Relaxed structures from a DFT study of Ga on As's site near the interface of Al2O3 on cation-terminated In0.5Ga0.5As(001)

They can include metastable forms and reference structures, such as a clean host or a free molecule. Learned potentials proposed many of the starting structures, and made any amorphous part.

A periodic cell (Al58As47Ga29H2In28O98, charge -2), relaxed in r2SCAN:
262
Lattice="11.849 0 0 0 11.7451 0 0.4268 0.5867 31.418" pbc="T T T"
In 6.535 5.65 0.032
In 0.492 0.107 0.102
Ga 9.098 3.135 0.091
O 7.905 10.607 0.131
Ga 2.688 3.329 0.245
In 11.438 6.613 0.274
In 6.152 0.067 0.464
Ga 2.932 9.165 0.874
Ga 8.994 9.283 0.863
As 4.396 4.755 1.505
As 10.279 4.707 1.645
As 7.669 1.818 1.651
As 7.553 7.481 1.747
As 1.707 1.694 1.826
As 1.566 7.459 1.821
As 10.572 10.777 1.895
As 4.448 10.631 2.006
In 0.071 3.232 3.148
In 5.938 3.278 3.076
Ga 9.047 0.375 3.236
Ga 3.115 6.078 3.209
Ga 8.914 6.08 3.239
In 6.024 8.97 3.307
In 0.108 9.104 3.331
Ga 3.033 0.362 3.392
As 7.667 10.548 4.628
As 4.494 1.798 4.709
As 10.334 1.84 4.72
As 1.714 4.637 4.657
As 7.548 4.635 4.659
As 4.357 7.588 4.727
As 10.323 7.564 4.677
As 1.713 10.56 4.763
Ga 8.989 9.075 6.146
In 6.064 0.251 6.152
In 11.929 0.311 6.178
Ga 3.078 3.204 6.186
Ga 8.937 3.245 6.181
In 0.11 6.126 6.167
In 6.013 6.125 6.167
Ga 3.04 9.095 6.213
As 7.622 1.738 7.644
As 1.686 1.754 7.631
As 4.422 4.689 7.625
As 10.33 4.659 7.621
As 1.693 7.627 7.624
As 7.601 7.634 7.611
As 4.45 10.542 7.627
As 10.337 10.547 7.615
Ga 3.067 0.276 9.074
Ga 8.992 0.267 9.113
In 5.993 3.201 9.109
Ga 2.984 6.096 9.117
Ga 8.991 6.163 9.07
In 6.017 9.079 9.142
In 11.909 9.054 9.108
In 0.15 3.3 9.184
As 10.358 1.73 10.545
As 7.621 4.698 10.548
As 4.422 7.575 10.547
As 1.672 10.552 10.539
As 4.433 1.702 10.575
Ga 1.714 4.722 10.58
As 10.325 7.587 10.6
As 7.634 10.543 10.568
Ga 3.003 3.255 11.93
In 6.068 0.291 12.022
Ga 9.013 3.233 12.002
In 11.998 6.086 12.013
Ga 3.014 9.027 11.966
Ga 8.959 9.044 12.018
In 11.949 0.28 12.056
In 6.024 6.141 12.068
As 4.402 10.505 13.357
As 1.698 1.805 13.485
As 7.64 1.817 13.488
As 4.431 4.625 13.501
As 10.354 4.678 13.546
As 10.325 10.49 13.485
As 7.653 7.579 13.573
As 1.657 7.657 13.56
Ga 3.069 11.999 14.751
Ga 9.003 0.296 14.872
Ga 3.067 6.126 14.895
In 5.989 9.129 14.881
In 5.999 3.213 15.015
In 11.938 3.214 15.047
Ga 9.007 6.048 15.062
In 11.819 9.002 15.051
As 1.609 10.699 16.229
As 4.507 1.478 16.324
As 7.471 10.761 16.295
As 4.498 7.563 16.379
As 10.376 1.594 16.486
As 1.778 4.706 16.458
As 7.658 4.538 16.571
As 10.378 7.444 16.67
Ga 2.9 9.049 17.404
Ga 8.765 9.116 17.491
Ga 3.079 2.921 17.607
In 6.415 6.453 17.783
In 0.432 0.504 18.001
Ga 8.898 2.827 18
In 6.091 0.408 18.243
In 0.484 6.181 18.247
O 1.54 7.986 18.168
O 7.392 8.164 18.399
O 1.637 2.136 18.587
O 7.861 1.501 18.927
O 4.344 3.338 18.946
H 9.68 3.668 19.047
O 2.822 10.019 19.1
O 8.762 10.171 19.129
O 3.398 6.032 19.515
O 4.351 0.706 19.61
Al 1.367 8.98 19.589
O 5.734 10.244 19.685
O 0.745 4.646 19.758
Al 4.606 4.848 19.777
O 6.095 5.84 19.799
Al 7.232 9.307 19.75
O 11.521 9.353 19.844
O 11.679 11.777 19.95
Al 1.176 2.978 20.059
Al 10.213 10.654 20.115
Al 4.058 10.79 20.136
O 11.815 6.987 20.491
Al 4.394 2.258 20.56
Al 8.039 1.488 20.736
O 11.502 2.516 20.83
O 6.3 2.219 20.901
Al 3.127 6.826 20.993
O 2.29 8.33 20.96
O 9.605 0.512 21.114
O 2.62 2.945 21.088
Al 0.489 5.534 21.238
O 7.226 8.226 21.2
Al 11.035 8.362 21.343
O 4.78 4.04 21.374
Al 6.227 6.728 21.355
O 9.623 9.573 21.428
O 8.594 3.112 21.505
Al 11.46 0.848 21.608
O 3.222 10.634 21.809
Al 10.326 3.297 21.941
Al 6.736 3.707 21.902
O 7.375 11.94 21.916
O 2.155 5.674 21.995
O 4.58 6.946 21.99
O 4.33 1.228 22.175
O 10.989 4.923 22.228
O 1.276 0.934 22.387
Al 3.103 4.09 22.427
O 6.957 5.456 22.362
O 9.92 7.411 22.478
Al 8.521 8.573 22.494
O 0.367 9.068 22.533
Al 2.185 9.264 22.472
Al 6.014 1.109 22.592
Al 9.014 11.501 22.792
Al 2.905 12.128 22.812
O 10.897 11.462 23.03
O 11.038 2.352 23.267
O 6.549 2.714 23.356
Al 10.309 6.039 23.481
O 1.637 3.755 23.607
O 2.909 8.113 23.64
O 4.186 4.76 23.697
O 8.574 9.981 23.673
Al 1.06 2.072 23.785
Al 3.833 6.57 23.795
O 7.632 7.702 23.836
Al 11.835 10.242 23.821
O 8.868 1.171 23.944
Al 7.301 6.002 24.045
O 1.815 10.342 24.082
O 8.98 5.19 24.244
O 6.196 0.471 24.367
O 2.825 1.293 24.359
O 11.778 6.368 24.439
Al 7.362 1.784 24.587
Al 1.208 5.112 24.723
O 5.305 6.823 24.729
Al 10.337 1.686 24.899
Al 2.423 8.987 25.102
Al 8.198 8.951 25.095
O 12.118 1.451 25.232
Al 5.065 4.654 25.239
O 6.824 4.798 25.249
O 2.651 5.95 25.249
O 11.043 9.564 25.237
O 6.374 9.554 25.386
O 9.497 7.577 25.56
Al 8.559 4.149 25.715
Al 11.423 7.774 25.706
O 10.26 3.363 25.795
Al 6.108 11.237 25.845
Al 3.723 1.464 25.88
Al 5.418 8.168 25.889
O 7.855 2.526 26.05
O 4.655 3.029 25.961
O 1.265 8.318 26.218
O 3.749 8.758 26.222
O 9.772 0.504 26.274
O 1.058 4.303 26.305
O 4.6 11.804 26.533
O 8.608 9.712 26.69
Al 10.306 10.513 26.696
Al 0.772 1.045 26.836
O 4.551 5.364 26.896
Al 2.642 5.106 27.014
O 2.424 1.488 27.121
Al 11.447 3.66 27.095
O 11.16 6.563 27.051
Al 9.396 6.657 27.059
O 6.587 7.479 27.077
O 12.127 11.172 27.062
O 6.977 12.055 27.201
O 8.729 5.056 27.255
Al 8.482 1.296 27.373
Al 2.623 8.092 27.601
Al 4.877 3.664 27.734
O 11.573 2.057 27.866
O 1.937 6.45 27.98
Al 7.641 8.85 28.03
Al 5.614 6.34 28.128
O 3.126 3.809 28.2
O 10.838 9.453 28.202
O 4.182 7.556 28.413
O 6.056 9.715 28.423
Al 5.445 12.097 28.356
O 4.938 2.087 28.459
O 8.746 2.68 28.525
O 6.269 4.627 28.479
Al 12.127 6.202 28.452
O 8.876 7.476 28.464
Al 0.392 10.398 28.614
Al 8.011 4.237 28.727
O 11.77 4.489 28.686
O 1.987 9.518 28.691
Al 3.106 1.951 28.761
O 9.278 12.07 28.827
O 3.736 11.896 29.142
Al 10.644 1.363 29.249
Al 5.21 8.569 29.43
Al 10.003 8.483 29.459
O 8.45 9.522 29.503
O 6.213 7.127 29.737
O 11.448 7.192 29.671
O 11.801 11.742 29.729
Al 3.045 10.473 29.773
Al 8.111 11.18 29.797
O 6.545 12.025 29.828
O 1.73 2.119 29.901
Al 0.659 3.531 30.025
O 8.339 4.768 30.43
O 10.912 2.664 30.554
O 4.199 9.379 30.586
H 4.125 3.243 30.672
O 1.518 4.659 31.043
O 10.467 8.823 31.171
O 2.161 10.775 31.255

A periodic cell (Al58As47Ga29H2In28O98, charge -1, net moment 1 μB), relaxed in r2SCAN:
262
Lattice="11.849 0 0 0 11.7451 0 0.4268 0.5867 31.418" pbc="T T T"
In 6.536 5.646 0.03
In 0.476 0.122 0.078
Ga 9.104 3.146 0.104
O 7.894 10.609 0.13
Ga 2.678 3.336 0.243
In 11.443 6.625 0.278
In 6.149 0.078 0.459
Ga 2.926 9.187 0.871
Ga 8.992 9.291 0.857
As 4.386 4.769 1.512
As 7.66 1.83 1.66
As 10.278 4.725 1.655
As 7.55 7.488 1.745
As 1.692 1.7 1.823
As 1.558 7.491 1.839
As 10.562 10.796 1.89
As 4.439 10.654 2.009
In 0.068 3.245 3.142
In 5.925 3.292 3.077
Ga 9.04 0.388 3.234
Ga 3.112 6.104 3.205
Ga 8.908 6.095 3.238
In 6.019 8.986 3.29
In 0.1 9.144 3.338
Ga 3.022 0.386 3.392
As 7.656 10.565 4.627
As 4.474 1.824 4.724
As 10.326 1.859 4.721
As 1.707 4.657 4.653
As 7.535 4.652 4.663
As 4.35 7.62 4.728
As 10.317 7.588 4.675
As 1.699 10.606 4.789
In 6.053 0.27 6.142
In 0.111 6.151 6.147
Ga 8.983 9.095 6.134
In 11.921 0.367 6.206
Ga 3.062 3.24 6.193
Ga 8.916 3.25 6.171
In 6.002 6.154 6.156
Ga 3.039 9.132 6.21
As 7.607 1.748 7.649
As 4.421 4.714 7.632
As 10.302 4.696 7.593
As 1.693 7.649 7.613
As 7.587 7.662 7.604
As 4.432 10.589 7.639
As 10.331 10.567 7.612
As 1.666 1.831 7.692
Ga 8.96 6.174 9.047
Ga 3.054 0.318 9.099
Ga 8.977 0.269 9.105
In 5.986 3.216 9.111
Ga 3.009 6.156 9.1
In 6.01 9.112 9.124
In 11.923 9.088 9.085
In 11.884 3.358 9.213
Ga 1.785 4.701 10.544
As 7.622 4.702 10.547
As 4.445 7.593 10.545
As 1.674 10.565 10.543
As 4.418 1.744 10.603
As 10.336 1.717 10.564
As 10.334 7.591 10.552
As 7.636 10.54 10.575
Ga 3.022 9.03 11.947
In 6.058 0.29 12.029
Ga 8.98 3.211 12.003
Ga 3.018 3.282 12.03
In 11.896 6.064 12.03
Ga 8.973 9.036 12.03
In 11.954 0.281 12.064
In 6.034 6.144 12.066
As 4.402 10.489 13.359
As 1.698 1.795 13.508
As 7.636 1.795 13.502
As 4.471 4.633 13.536
As 1.674 7.59 13.499
As 10.341 10.479 13.485
As 10.342 4.615 13.562
As 7.666 7.572 13.573
Ga 3.081 11.984 14.762
Ga 3.081 6.108 14.918
In 6.001 9.124 14.887
Ga 9.013 12.02 14.881
In 6.013 3.186 15.046
In 11.83 8.959 15.028
In 11.951 3.19 15.09
Ga 9.02 6.053 15.071
As 1.616 10.666 16.212
As 4.508 1.457 16.338
As 7.474 10.756 16.299
As 4.51 7.556 16.382
As 10.383 1.567 16.497
As 1.782 4.7 16.476
As 7.679 4.531 16.57
As 10.394 7.433 16.673
Ga 2.914 9.038 17.414
Ga 8.773 9.11 17.491
Ga 3.082 2.905 17.619
In 6.428 6.44 17.791
In 0.442 0.472 18.011
Ga 8.91 2.808 18.012
O 1.546 7.985 18.166
In 6.096 0.394 18.268
In 0.501 6.176 18.279
O 7.399 8.157 18.392
O 1.636 2.116 18.585
O 7.866 1.491 18.93
O 4.348 3.331 18.945
H 9.696 3.661 19.045
O 2.828 10.018 19.095
O 8.768 10.165 19.122
O 3.394 6.024 19.513
O 4.353 0.699 19.61
Al 1.371 8.978 19.59
O 5.744 10.244 19.675
O 0.752 4.628 19.761
Al 4.603 4.84 19.781
O 6.092 5.833 19.795
Al 7.241 9.298 19.752
O 11.522 9.339 19.836
O 11.685 11.764 19.955
Al 1.178 2.958 20.064
Al 10.215 10.645 20.121
Al 4.061 10.785 20.142
O 11.819 6.968 20.48
Al 4.399 2.249 20.57
Al 8.041 1.478 20.744
O 11.499 2.504 20.825
O 6.302 2.208 20.901
Al 3.129 6.818 20.994
O 2.292 8.323 20.956
O 9.606 0.498 21.116
O 2.625 2.933 21.088
Al 0.493 5.518 21.243
O 7.227 8.216 21.195
Al 11.036 8.347 21.339
O 4.782 4.03 21.373
Al 6.229 6.72 21.357
O 9.623 9.553 21.419
O 8.596 3.102 21.502
Al 11.458 0.843 21.622
O 3.225 10.623 21.806
Al 10.327 3.287 21.941
Al 6.738 3.696 21.905
O 7.375 11.93 21.919
O 2.158 5.665 21.994
O 4.582 6.938 21.988
O 4.333 1.212 22.177
O 10.993 4.912 22.229
O 1.279 0.924 22.388
Al 3.103 4.081 22.433
O 6.96 5.445 22.358
O 9.923 7.397 22.473
Al 8.523 8.561 22.494
O 0.367 9.057 22.527
Al 2.186 9.254 22.471
Al 6.016 1.097 22.603
Al 9.011 11.495 22.802
Al 2.906 12.113 22.817
O 10.894 11.449 23.032
O 11.041 2.33 23.257
O 6.552 2.705 23.358
Al 10.313 6.03 23.483
O 1.637 3.748 23.607
O 2.909 8.104 23.638
O 4.189 4.755 23.696
O 8.577 9.969 23.671
Al 1.068 2.062 23.79
Al 3.833 6.562 23.798
O 7.63 7.691 23.832
Al 11.835 10.23 23.82
O 8.865 1.169 23.949
Al 7.31 5.99 24.041
O 1.818 10.336 24.075
O 8.984 5.178 24.238
O 6.198 0.464 24.373
O 2.826 1.289 24.359
O 11.782 6.361 24.44
Al 7.359 1.78 24.599
Al 1.212 5.105 24.727
O 5.302 6.811 24.737
Al 10.341 1.678 24.899
Al 8.197 8.942 25.096
Al 2.426 8.983 25.101
O 12.119 1.447 25.234
Al 5.067 4.662 25.243
O 6.829 4.793 25.25
O 11.044 9.556 25.238
O 2.657 5.941 25.252
O 6.374 9.546 25.388
O 9.495 7.566 25.557
Al 8.563 4.142 25.713
Al 11.426 7.769 25.706
O 10.262 3.357 25.786
Al 6.102 11.228 25.85
Al 3.721 1.466 25.882
Al 5.417 8.16 25.895
O 4.655 3.032 25.963
O 7.854 2.522 26.065
O 1.267 8.313 26.216
O 3.75 8.758 26.223
O 9.772 0.498 26.272
O 1.059 4.301 26.309
O 4.597 11.804 26.536
O 8.609 9.702 26.693
Al 10.306 10.506 26.699
Al 0.767 1.046 26.842
O 4.556 5.364 26.907
Al 2.644 5.106 27.02
O 2.421 1.492 27.122
Al 11.443 3.663 27.093
O 11.162 6.565 27.054
Al 9.398 6.652 27.06
O 6.589 7.474 27.083
O 12.123 11.172 27.065
O 6.972 12.051 27.202
O 8.744 5.043 27.257
Al 8.483 1.279 27.369
Al 2.62 8.095 27.604
Al 4.882 3.664 27.736
O 11.571 2.064 27.868
O 1.938 6.451 27.984
Al 7.642 8.841 28.034
Al 5.619 6.335 28.134
O 3.129 3.81 28.205
O 10.835 9.454 28.21
O 4.182 7.559 28.416
O 6.062 9.713 28.433
Al 5.438 12.099 28.354
O 4.938 2.089 28.463
O 8.808 2.667 28.535
O 6.287 4.616 28.477
Al 12.128 6.205 28.456
O 8.878 7.468 28.467
Al 12.228 10.413 28.624
Al 8.031 4.222 28.727
O 11.765 4.493 28.686
O 1.976 9.523 28.694
Al 3.104 1.955 28.76
O 9.259 12.052 28.82
O 3.731 11.9 29.143
Al 10.589 1.403 29.235
Al 5.207 8.57 29.435
Al 10.003 8.479 29.463
O 8.445 9.507 29.516
O 6.206 7.122 29.745
O 11.447 7.19 29.679
O 11.771 11.768 29.724
Al 3.038 10.477 29.769
Al 8.095 11.166 29.793
O 6.537 12.028 29.829
O 1.734 2.132 29.909
Al 0.654 3.538 30.024
O 8.341 4.759 30.434
O 10.907 2.678 30.567
O 4.193 9.385 30.59
H 4.134 3.263 30.685
O 1.507 4.668 31.049
O 10.471 8.829 31.176
O 2.15 10.788 31.25

A periodic cell (Al58As47Ga29H2In28O98, charge +1, net moment 1 μB), relaxed in HSE06:
262
Lattice="11.849 0 0 0 11.7451 0 0.4268 0.5867 31.418" pbc="T T T"
In 0.491 0.123 0.049
In 6.523 5.642 0.018
Ga 9.105 3.151 0.084
O 7.877 10.598 0.119
Ga 2.664 3.324 0.214
In 11.443 6.64 0.268
In 6.16 0.078 0.45
Ga 2.936 9.197 0.842
Ga 8.984 9.289 0.83
As 4.401 4.753 1.518
As 10.29 4.731 1.645
As 7.663 1.831 1.663
As 7.551 7.478 1.741
As 1.69 1.695 1.815
As 1.556 7.517 1.841
As 10.564 10.798 1.872
As 4.45 10.661 2.005
In 0.075 3.25 3.111
In 5.945 3.295 3.074
Ga 9.047 0.39 3.216
Ga 3.129 6.121 3.173
Ga 8.927 6.096 3.22
In 6.031 8.992 3.262
In 0.106 9.173 3.329
Ga 3.033 0.398 3.378
As 1.713 4.67 4.626
As 7.657 10.568 4.62
As 4.481 1.84 4.726
As 10.342 1.871 4.712
As 7.561 4.656 4.67
As 4.364 7.638 4.714
As 10.334 7.6 4.669
As 1.699 10.639 4.805
In 6.061 0.281 6.114
In 0.14 6.166 6.106
In 6.029 6.183 6.114
Ga 8.996 9.105 6.111
In 11.918 0.402 6.207
Ga 8.938 3.246 6.17
Ga 3.076 3.287 6.163
Ga 3.061 9.152 6.187
As 7.607 1.749 7.645
As 4.46 4.739 7.607
As 10.34 4.732 7.599
As 1.701 7.666 7.592
As 7.601 7.673 7.593
As 4.443 10.614 7.629
As 10.343 10.579 7.607
As 1.691 1.884 7.718
Ga 3.097 6.24 9.042
Ga 8.946 6.172 9.034
Ga 3.053 0.316 9.093
Ga 8.964 0.255 9.084
In 6.004 3.238 9.085
In 6.024 9.131 9.085
In 11.95 9.114 9.053
In 11.787 3.257 9.204
Ga 1.912 4.665 10.437
As 7.618 4.707 10.545
As 4.482 7.629 10.542
As 10.342 7.612 10.507
As 1.668 10.578 10.54
As 10.3 1.677 10.611
As 4.411 1.773 10.577
As 7.622 10.544 10.572
Ga 3.028 9.049 11.921
In 6.043 0.289 12.046
Ga 8.935 3.2 12.004
Ga 8.955 9.038 12.048
In 11.936 0.24 12.082
Ga 3.023 3.144 12.136
In 6.038 6.149 12.055
In 11.725 6.183 12.182
As 4.39 10.489 13.364
As 7.609 1.79 13.514
As 4.436 4.647 13.5
As 1.693 7.568 13.467
As 10.326 10.466 13.503
As 1.634 1.753 13.56
As 10.307 4.561 13.591
As 7.649 7.567 13.576
Ga 3.081 11.963 14.804
In 5.998 9.134 14.897
Ga 8.993 12.014 14.908
In 5.97 3.172 15.044
Ga 3.066 6.087 14.952
In 11.812 8.945 15.043
Ga 8.996 6.063 15.1
In 11.94 3.197 15.155
As 1.595 10.649 16.225
As 7.456 10.752 16.318
As 4.503 1.452 16.358
As 4.508 7.556 16.37
As 10.365 1.568 16.51
As 1.768 4.701 16.511
As 7.631 4.536 16.55
As 10.397 7.417 16.682
Ga 2.911 9.026 17.432
Ga 8.767 9.099 17.504
Ga 3.074 2.893 17.658
In 6.409 6.441 17.817
In 0.418 0.474 18.031
Ga 8.873 2.801 18.031
O 1.533 7.99 18.17
In 6.097 0.379 18.312
In 0.515 6.181 18.343
O 7.384 8.154 18.388
O 1.616 2.109 18.591
O 7.853 1.48 18.941
O 4.344 3.327 18.954
H 9.645 3.711 19.024
O 2.846 10.006 19.091
O 8.773 10.149 19.115
O 3.38 6.012 19.521
O 4.359 0.696 19.604
Al 1.378 8.981 19.603
O 5.759 10.257 19.669
O 0.741 4.61 19.774
Al 4.585 4.829 19.807
O 6.073 5.826 19.792
Al 7.246 9.288 19.764
O 11.533 9.333 19.846
O 11.665 11.761 19.947
Al 1.173 2.943 20.087
Al 10.212 10.631 20.139
Al 4.067 10.784 20.155
O 11.815 6.944 20.466
Al 4.404 2.239 20.595
Al 8.037 1.468 20.768
O 11.485 2.492 20.823
O 6.301 2.203 20.905
Al 3.121 6.803 21.008
O 2.295 8.312 20.952
O 9.596 0.476 21.119
O 2.627 2.924 21.095
O 7.219 8.199 21.192
Al 0.483 5.502 21.26
Al 11.037 8.33 21.34
O 4.777 4.013 21.386
Al 6.224 6.704 21.365
O 9.615 9.514 21.398
O 8.597 3.089 21.501
Al 11.447 0.84 21.643
O 3.22 10.613 21.795
Al 10.323 3.277 21.95
Al 6.741 3.679 21.919
O 7.373 11.927 21.933
O 2.146 5.652 21.996
O 4.579 6.919 21.985
O 4.338 1.18 22.178
O 10.986 4.899 22.241
O 1.278 0.917 22.387
Al 3.095 4.075 22.446
O 6.959 5.429 22.356
O 9.929 7.379 22.467
Al 8.527 8.539 22.493
O 0.371 9.037 22.522
Al 2.187 9.243 22.47
Al 6.016 1.081 22.629
Al 9.009 11.488 22.815
Al 2.899 12.096 22.824
O 10.894 11.422 23.015
O 11.04 2.302 23.247
O 6.557 2.685 23.364
Al 10.309 6.026 23.499
O 1.634 3.74 23.61
O 2.915 8.093 23.628
O 4.186 4.752 23.698
O 8.583 9.951 23.657
Al 1.073 2.052 23.792
Al 3.836 6.556 23.808
O 7.631 7.68 23.828
Al 11.838 10.212 23.81
O 8.874 1.157 23.958
Al 7.308 5.98 24.043
O 1.825 10.324 24.054
O 8.978 5.172 24.241
O 6.208 0.456 24.389
O 2.826 1.28 24.359
O 11.785 6.355 24.441
Al 7.37 1.769 24.608
Al 1.216 5.105 24.729
O 5.308 6.805 24.739
Al 10.34 1.683 24.912
Al 8.204 8.935 25.092
Al 2.433 8.973 25.088
O 12.118 1.459 25.236
Al 5.064 4.664 25.247
O 6.826 4.783 25.246
O 2.662 5.937 25.25
O 11.055 9.553 25.235
O 6.384 9.545 25.398
O 9.503 7.561 25.545
Al 8.563 4.143 25.717
Al 11.433 7.769 25.702
O 10.266 3.363 25.784
Al 3.721 1.472 25.885
Al 5.425 8.158 25.895
Al 6.11 11.225 25.869
O 4.645 3.039 25.969
O 7.867 2.52 26.066
O 1.276 8.313 26.205
O 3.756 8.761 26.207
O 9.779 0.503 26.284
O 1.061 4.312 26.311
O 4.609 11.823 26.547
O 8.624 9.699 26.684
Al 10.317 10.508 26.694
Al 0.764 1.058 26.843
O 4.557 5.369 26.909
Al 2.644 5.114 27.019
O 2.42 1.496 27.122
Al 11.446 3.675 27.089
O 11.165 6.578 27.054
Al 9.402 6.658 27.053
O 6.597 7.476 27.085
O 12.122 11.185 27.058
O 6.977 12.058 27.216
O 8.747 5.05 27.255
Al 8.489 1.286 27.374
Al 2.627 8.104 27.59
Al 4.876 3.677 27.734
O 11.58 2.082 27.874
O 1.946 6.463 27.98
Al 7.659 8.842 28.027
Al 5.621 6.34 28.128
O 3.125 3.82 28.207
O 10.848 9.466 28.209
Al 12.136 6.217 28.447
O 4.191 7.575 28.399
O 6.095 9.712 28.447
Al 5.438 12.134 28.353
O 4.934 2.112 28.476
O 8.817 2.679 28.537
O 6.288 4.624 28.474
O 8.89 7.472 28.463
Al 12.236 10.429 28.613
Al 8.029 4.229 28.72
O 11.769 4.508 28.682
O 1.983 9.54 28.679
Al 3.104 1.967 28.751
O 9.252 12.068 28.832
O 3.737 11.917 29.138
Al 10.581 1.42 29.226
Al 5.216 8.573 29.422
Al 10.017 8.486 29.45
O 8.466 9.512 29.509
O 11.468 7.2 29.68
Al 3.05 10.487 29.746
O 11.775 11.785 29.717
O 6.19 7.115 29.753
Al 8.079 11.164 29.772
O 6.531 12.044 29.835
O 1.746 2.146 29.92
Al 0.652 3.545 30.009
O 8.325 4.758 30.441
O 10.902 2.693 30.563
O 4.198 9.391 30.575
H 4.162 3.284 30.681
O 1.496 4.66 31.057
O 10.469 8.816 31.176
O 2.166 10.8 31.233
